DFT results

Crystal & Symmetry & experiment & Theory & Result \\
\hline
DyPd2Si2 & I4/mmm & - & DFT (r2SCAN) & adsorption energy of H by r2SCAN -0.46 eV; adsorption energy of CO by r2SCAN -1.155 eV; adsorption energy of H less that of CO by r2SCAN 0.70 eV \\
Na2NiP2 & Cmcm & - & DFT (r2SCAN) & magnetic moment 0.00 μB/atom \\
Cd3ZnS4 & P-43m & - & DFT (r2SCAN) & calculated least direct gap 1.74 eV \\
GeSe₃ & No. 11 & Ge0.25Se0.75 (alloy, amorphous): Young's modulus = 17.17 GPa; GeSe3 (amorphous): shear modulus = 8.61 GPa (derived from Young's modulus and Poisson's ratio) & r²SCAN+rVV10 & shear modulus 19 GPa; Young's modulus 45 GPa \\